Computed values

Within r²SCAN+rVV10, HfO₂ in the polar orthorhombic Pca2_1 structure with Al replacing 3.12% and Y replacing 3.12% of the cations, charge-balanced by vacancies on 1.56% of the O sites (stress-free, one quasi-random Hf30AlYO63 cell, single domain, axis 1 the long one and 3 along the polarization as counted from fluorite) is found to have an electronic (clamped-ion) part of the piezoelectric coefficient e33 of 0.57 C m⁻², an internal-strain term of e33 of -1.98 C m⁻² and a clamped-ion component C33 of the elastic tensor of 449 GPa.

The etch step (*N)2(*NH)SiCl + HF(g) + H2O(g) → (*N)2(*NH)SiF + HCl(g) + H2O(g) (HF replacing Cl, with H2O as the proton's relay) on β-Si3N4(0001) with 6.0 NH2 and 6.0 NH per nm² (1.50 nm² cell) was studied in r²SCAN+rVV10, where its ZPE contribution to E_coads of both molecules before reaction equals 0.16 eV.

A C atom (in C4F5; bonded to 2 C, and to O of the surface) of reacted hexafluorobutadiene (split into C4F5 (on Hf and O) and F (on Hf)) on fluorinated monoclinic HfO₂(001) with 7.6 × 10¹⁴ bridging F atoms/cm² (coverage 0.95 per nm²) was studied in r²SCAN+rVV10 (remark: one of several forms of this termination; the surface is metastable, as it has a lower form; other products may be lower), where its shortest C–C bond length equals 1.34 Å, its largest bonded C–C distance equals 1.43 Å, its C–O(surf) bond length equals 1.38 Å and its height h above the top non-H atom of the adsorbate-free slab equals 1.2 Å.

an O vacancy near the interface of ZrO₂/SiO₂ on the Si(001) substrate (4.7 Å into the amorphous ZrO2 from interface 3, the second interface of SiO2 with ZrO2, at a site bonded to 3 Zr, Fermi level at the VBM of Si, against O2 molecules) was studied in HISS (remark: one site in one model; the defect moves or rebonds away from this site; a lower structure may be missing; not checked against measurements), where its ΔH_f (q = +2) equals 3.57 eV.

The hydrogen interstitial in zinc-blende gallium monophosphide (net spin 1 μB at charge 0 and 0 μB at charge -1, in a metastable form at charge -1) was studied in HISS + one-dimensional multiphonon theory with HSE06 coupling (remark: one charge is never the lowest (negative U); such values missed their lab check badly, and real capture can be far faster), where its electron-capture cross section of the 0 charge state at room temperature, direct multiphonon process equals 2.3e-16 cm².

Within rev-vdW-DF2, HCHO(ads) → HCO(ads) + H(ads) on Ir(111) at a CO precoverage of 7.8 nm⁻² (1.03 nm² cell) (remark: not checked against measurements; the layer rearranges into a higher form than its reference, and a lower one may exist) is found to have a surface reaction energy ΔE, each adsorbate in its own cell of -0.56 eV.

Within DD-PBE0 on HSE06 geometries, Cd on Ga's site next to P on N's site in wurtzite GaN [P63mc] (charge 0, spin 1/2, about Cs symmetry, nucleus: Ga with 4 N at 1.93 to 1.95 Å, 4.91 Å from the atom with the most spin, mean of 2 alike) (remark: the isotropic part lacks core polarization) is found to have a Fermi contact term for ⁶⁹Ga of 9.21 MHz and a ⁶⁹Ga anisotropic hyperfine parameter b (A∥ = a + 2b) of 2.23 MHz.

One impact of a neutral 35 eV Ar atom on rearranged form of amorphous Al2O3 with F (incident along the normal, on a line that passes 1.32 Å from F 0.7 Å above the top and 1.45 Å from Al 0.5 Å below the top, slab at 0 K, at the moment of the greatest force on the projectile) was studied in r²SCAN molecular dynamics (remark: one trajectory, not a mean; a learned potential made the glass), where its force experienced by the projectile equals 24.4 eV/Å, its distance between the projectile and the nearest O atom equals 1.68 Å, its instantaneous penetration depth of the projectile from the topmost host atom (negative above it) equals -0.10 Å and its E_kin of the projectile equals 14.02 eV.

Within r²SCAN, a sulfur-for-oxygen substitution in cubic lanthanum sesquioxide [Ia-3, #206] is found to have a QTAIM charge of the S atom with the defect in the +6 charge state of 2.56 e, a QTAIM charge of the S atom with the defect in the +2 charge state of -0.27 e, a QTAIM charge of the S atom with the defect in the 0 charge state of -1.29 e and a QTAIM charge of the S atom with the defect in the -1 charge state of -1.30 e.

A surface As atom (bonded to 3 Ga, and to Zr of the adsorbate; 0.1 Å below the adsorbate-free surface's top heavy atom) beside intact adsorbed ZrCp(NMe2)3 on bare, unpassivated (110) GaAs (coverage 0.74 per nm²) was studied in r²SCAN on r²SCAN+rVV10 geometries, where its ground-state Bader charge of As equals -0.77 e and its Bader charge of As with the core hole (hole charge included) equals -0.78 e.

Within LDA, rs-GaN with 4.17 cation% Li and 4.17 cation% Ta (stress-free, one quasi-random Ga44Li2Ta2N48 cell) (remark: the same calculation in r2SCAN+rVV10 missed its lab check) is found to have an energy relative to the wurtzite phase of 717.9 meV per formula unit.

Hf(NH₃)Cl(ads) → HfCl(ads) + NH₃(ads) on mixed-terminated (Hf/N) HfN(100) was studied in optB88-vdW//rev-vdW-DF2 (remark: the same calculation in rev-vdW-DF2 missed its lab check; the saddle is mainly another motion than the bond's breaking), where its forward barrier E_a,fwd, referenced to the adsorbed reactant equals 0.56 eV.